Calculated properties

| Formula | Symmetry | Case | Method | Result |
|---|---|---|---|---|
| Na₂MgSnSe₄ (100) | I4̄ | slab thickness = 13.8 Å | DFT (PBEsol) | EA 4.12 eV |
| Hf₃Ge | P1 | neutral Hf vacancy (next to 4 Ge), 32-site supercell, μ_Hf at the Hf-rich limit | PET-OMAD-S (machine-learned potential) | defect formation energy 3.11 eV |
| ZnPSeS₂ | C2/m | - | r2SCAN+D4 | V/N 21.1 Å³ per atom |
| WMoS₄ | P6̄m2 | - | r2SCAN+D3(BJ) | unit-cell parameter a 3.168 Å; c lattice constant 12.38 Å |